DFT results

- FeGa4 in Im-3m: r²SCAN maximum local magnetic moment 1.91 μ_B, saturation magnetisation μ_0M_s 0.25 T, modulus of the electron spin polarization P(E_F) 66 %, energy of the lowest non-ferromagnetic order relative to the ferromagnetic state 216 meV per magnetic atom